Computed values

(O2)Sb(Cl2)F6 (space group P-1) by r2SCAN+rVV10 -> n(Sb 5s) per atom summed over filled states 0.6, DOS-weighted average of E − E_VBM over occupied Sb 5s states -7.76 eV, n(Sb 5p) per atom summed over filled states 0.8, DOS-weighted average of E − E_VBM over occupied Sb 5p states -4.59 eV, n(Cl 3p) per atom summed over filled states 4.5, DOS-weighted average of E − E_VBM over occupied Cl 3p states -2.72 eV
YPt6In (space group P4/mmm) by DFT (r2SCAN) -> n(Y 4d) per atom summed over filled states 2.2, normalized first moment of the occupied Y 4d projected density of states about EF -3.28 eV, n(Pt 5d) per atom summed over filled states 9.0, normalized first moment of the occupied Pt 5d projected density of states about EF -3.06 eV, n(In 5s) per atom summed over filled states 1.2, normalized first moment of the occupied In 5s projected density of states about EF -6.21 eV
YAu7Ga5 (space group Imm2) by DFT (r2SCAN) -> n(Y 4d) per atom summed over filled states 2.1, normalized first moment of the occupied Y 4d projected density of states about EF -3.28 eV, n(Au 5d) per atom summed over filled states 9.6, normalized first moment of the occupied Au 5d projected density of states about EF -5.13 eV, n(Ga 4s) per atom summed over filled states 1.2, normalized first moment of the occupied Ga 4s projected density of states about EF -7.33 eV
Sr6SnGe2 (space group Immm) by DFT (r2SCAN) -> n(Sn 5s) per atom summed over filled states 1.8, normalized first moment of the occupied Sn 5s projected density of states about EF -6.81 eV, n(Sn 5p) per atom summed over filled states 4.1, normalized first moment of the occupied Sn 5p projected density of states about EF -1.47 eV, n(Ge 4s) per atom summed over filled states 1.7, normalized first moment of the occupied Ge 4s projected density of states about EF -7.74 eV
Ni2Rh2GeSi (space group Pmc21) by DFT (r2SCAN) -> n(Ge 4p) per atom summed over filled states 2.9, normalized first moment of the occupied Ge 4p projected density of states about EF -4.49 eV, n(Si 3p) per atom summed over filled states 2.8, normalized first moment of the occupied Si 3p projected density of states about EF -4.64 eV
Mg9In2Sn (space group P4/mmm) by DFT (r2SCAN) -> n(In 5s) per atom summed over filled states 1.7, normalized first moment of the occupied In 5s projected density of states about EF -5.63 eV, n(In 5p) per atom summed over filled states 3.6, normalized first moment of the occupied In 5p projected density of states about EF -2.49 eV, n(Sn 5s) per atom summed over filled states 1.8, normalized first moment of the occupied Sn 5s projected density of states about EF -7.46 eV
C15H12N2O2S (space group P2_1) by r2SCAN+rVV10 -> n(C 2p) per atom summed over filled states 2.7, DOS-weighted average of E − E_VBM over occupied C 2p states -5.24 eV, n(H 1s) per atom summed over filled states 0.7, DOS-weighted average of E − E_VBM over occupied H 1s states -5.98 eV, n(O 2p) per atom summed over filled states 4.4, DOS-weighted average of E − E_VBM over occupied O 2p states -3.97 eV
Sr3SF3 (space group R-3) by DFT (r2SCAN) -> n(S 3p) per atom summed over filled states 5.4, DOS-weighted average of E − E_VBM over occupied S 3p states -3.73 eV, n(F 2p) per atom summed over filled states 5.8, DOS-weighted average of E − E_VBM over occupied F 2p states -7.23 eV
CrNi3P4 (space group Pm) by DFT (r2SCAN) -> n(Cr 3d) per atom summed over filled states 5.4, normalized first moment of the occupied Cr 3d projected density of states about EF -2.70 eV, n(Ni 3d) per atom summed over filled states 8.8, normalized first moment of the occupied Ni 3d projected density of states about EF -3.07 eV, n(P 3p) per atom summed over filled states 3.6, normalized first moment of the occupied P 3p projected density of states about EF -5.10 eV
SrPdSi3 (space group I4mm) by DFT (r2SCAN) -> n(Pd 4d) per atom summed over filled states 9.3, normalized first moment of the occupied Pd 4d projected density of states about EF -4.24 eV, n(Si 3p) per atom summed over filled states 2.9, normalized first moment of the occupied Si 3p projected density of states about EF -3.64 eV
YPdZn (space group C2/m) by DFT (r2SCAN) -> n(Y 4d) per atom summed over filled states 2.2, normalized first moment of the occupied Y 4d projected density of states about EF -2.26 eV, n(Pd 4d) per atom summed over filled states 9.4, normalized first moment of the occupied Pd 4d projected density of states about EF -3.37 eV, n(Zn 3d) per atom summed over filled states 10, normalized first moment of the occupied Zn 3d projected density of states about EF -7.37 eV
Sc2TiNi4Si4 (space group Immm) by DFT (r2SCAN) -> n(Si 3p) per atom summed over filled states 3.2, normalized first moment of the occupied Si 3p projected density of states about EF -3.47 eV
Nb2Rh2GaSb (space group I-42d) by DFT (r2SCAN) -> n(Ga 4p) per atom summed over filled states 2.4, DOS-weighted average of E − E_VBM over occupied Ga 4p states -2.18 eV, n(Sb 5s) per atom summed over filled states 1.4, DOS-weighted average of E − E_VBM over occupied Sb 5s states -10.38 eV, n(Sb 5p) per atom summed over filled states 3.4, DOS-weighted average of E − E_VBM over occupied Sb 5p states -3.76 eV
KBa2RhH8 (space group P-3m1) by DFT (r2SCAN) -> n(H 1s) per atom summed over filled states 1.4, DOS-weighted average of E − E_VBM over occupied H 1s states -2.77 eV
Sc7AsS5 (space group Cmcm) by DFT (r2SCAN) -> n(Sc 3d) per atom summed over filled states 2.0, normalized first moment of the occupied Sc 3d projected density of states about EF -2.93 eV, n(As 4s) per atom summed over filled states 1.6, normalized first moment of the occupied As 4s projected density of states about EF -11.61 eV, n(As 4p) per atom summed over filled states 4.1, normalized first moment of the occupied As 4p projected density of states about EF -3.58 eV
V6RhAu (space group Pm-3) by DFT (r2SCAN) -> n(V 3d) per atom summed over filled states 4.0, normalized first moment of the occupied V 3d projected density of states about EF -1.69 eV, n(Rh 4d) per atom summed over filled states 8.2, normalized first moment of the occupied Rh 4d projected density of states about EF -3.60 eV, n(Au 5d) per atom summed over filled states 9.4, normalized first moment of the occupied Au 5d projected density of states about EF -6.24 eV
La3Pt8Cu (space group R3m) by DFT (r2SCAN) -> n(Cu 3d) per atom summed over filled states 9.8, normalized first moment of the occupied Cu 3d projected density of states about EF -2.10 eV
K3Tl3CaBr8 (space group R-3m) by r2SCAN+rVV10 -> n(K 3p) per atom summed over filled states 6.0, DOS-weighted average of E − E_VBM over occupied K 3p states -12.27 eV, n(Tl 6s) per atom summed over filled states 2.0, DOS-weighted average of E − E_VBM over occupied Tl 6s states -3.34 eV, n(Tl 6p) per atom summed over filled states 0.8, n(Br 4p) per atom summed over filled states 5.6
Ho2FeGa8 (space group P4/mmm) by DFT (r2SCAN) -> n(Ho 5d) per atom summed over filled states 2.6, normalized first moment of the occupied Ho 5d projected density of states about EF -2.92 eV, n(Fe 3d) per atom summed over filled states 6.9, normalized first moment of the occupied Fe 3d projected density of states about EF -2.32 eV, n(Ga 4s) per atom summed over filled states 1.1, normalized first moment of the occupied Ga 4s projected density of states about EF -6.43 eV
Y6PtAg5 (space group Cmmm) by DFT (r2SCAN) -> n(Y 4d) per atom summed over filled states 2.1, normalized first moment of the occupied Y 4d projected density of states about EF -2.07 eV, n(Pt 5d) per atom summed over filled states 9.0, normalized first moment of the occupied Pt 5d projected density of states about EF -3.50 eV, n(Ag 4d) per atom summed over filled states 9.7, normalized first moment of the occupied Ag 4d projected density of states about EF -5.26 eV
BaCrF4 (space group C2/m) by r2SCAN+U -> n(Ba 5p) per atom summed over filled states 5.9, DOS-weighted average of E − E_VBM over occupied Ba 5p states -11.62 eV, n(Cr 3d) per atom summed over filled states 4.3, DOS-weighted average of E − E_VBM over occupied Cr 3d states -0.97 eV, n(F 2p) per atom summed over filled states 5.8, DOS-weighted average of E − E_VBM over occupied F 2p states -4.64 eV
AgHg4F10 (space group C2/m) by DFT (r2SCAN) -> n(Ag 4d) per atom summed over filled states 9.3, DOS-weighted average of E − E_VBM over occupied Ag 4d states -2.17 eV, n(Hg 5d) per atom summed over filled states 9.9, DOS-weighted average of E − E_VBM over occupied Hg 5d states -4.05 eV, n(F 2p) per atom summed over filled states 5.7, DOS-weighted average of E − E_VBM over occupied F 2p states -2.94 eV
MnRhSn4 (space group I422) by DFT (r2SCAN) -> n(Sn 5p) per atom summed over filled states 2.5, normalized first moment of the occupied Sn 5p projected density of states about EF -3.73 eV
Sc6PtGa5 (space group Cmmm) by DFT (r2SCAN) -> n(Ga 4p) per atom summed over filled states 2.4, normalized first moment of the occupied Ga 4p projected density of states about EF -2.82 eV
K2Nb3Cl9 (space group C2/m) by r2SCAN+rVV10 -> n(K 3p) per atom summed over filled states 6.0, DOS-weighted average of E − E_VBM over occupied K 3p states -13.55 eV, n(Nb 4d) per atom summed over filled states 3.8, DOS-weighted average of E − E_VBM over occupied Nb 4d states -3.10 eV, n(Cl 3p) per atom summed over filled states 5.4, DOS-weighted average of E − E_VBM over occupied Cl 3p states -4.24 eV
YbSn (space group P4/mmm) by DFT (r2SCAN) -> n(Sn 5p) per atom summed over filled states 2.6, normalized first moment of the occupied Sn 5p projected density of states about EF -2.41 eV
Cs3Hg2SnBr9 (space group P-3m1) by r2SCAN+rVV10 -> n(Cs 5p) per atom summed over filled states 6.0, normalized first moment of the occupied Cs 5p projected density of states about EF -8.27 eV, n(Hg 5d) per atom summed over filled states 10, normalized first moment of the occupied Hg 5d projected density of states about EF -6.94 eV, n(Sn 5s) per atom summed over filled states 1.8, normalized first moment of the occupied Sn 5s projected density of states about EF -5.84 eV
C7H3CdNO4 (space group P2_1/c) by r2SCAN+rVV10 -> n(N 2p) per atom summed over filled states 3.6, DOS-weighted average of E − E_VBM over occupied N 2p states -4.19 eV, n(H 1s) per atom summed over filled states 0.7, DOS-weighted average of E − E_VBM over occupied H 1s states -5.98 eV
Pd3Au4Zn4 (space group Immm) by DFT (r2SCAN) -> n(Pd 4d) per atom summed over filled states 9.6, normalized first moment of the occupied Pd 4d projected density of states about EF -2.97 eV, n(Au 5d) per atom summed over filled states 9.8, normalized first moment of the occupied Au 5d projected density of states about EF -4.70 eV, n(Zn 3d) per atom summed over filled states 10, normalized first moment of the occupied Zn 3d projected density of states about EF -7.59 eV
TaCoRhGa (space group F-43m) by DFT (r2SCAN) -> n(Ta 5d) per atom summed over filled states 3.9, normalized first moment of the occupied Ta 5d projected density of states about EF -3.38 eV, n(Co 3d) per atom summed over filled states 7.8, normalized first moment of the occupied Co 3d projected density of states about EF -2.67 eV, n(Rh 4d) per atom summed over filled states 8.2, normalized first moment of the occupied Rh 4d projected density of states about EF -3.74 eV
C26H12N4S2 (space group P-1) by r2SCAN+rVV10 -> n(S 3p) per atom summed over filled states 3.8, DOS-weighted average of E − E_VBM over occupied S 3p states -3.69 eV
TeO3 (tellurium trioxide) (space group Pnna) by DFT (r2SCAN) -> n(Te 5s) per atom summed over filled states 0.7, DOS-weighted average of E − E_VBM over occupied Te 5s states -9.97 eV, n(Te 5p) per atom summed over filled states 1.3, DOS-weighted average of E − E_VBM over occupied Te 5p states -5.45 eV, n(O 2p) per atom summed over filled states 4.9, DOS-weighted average of E − E_VBM over occupied O 2p states -2.34 eV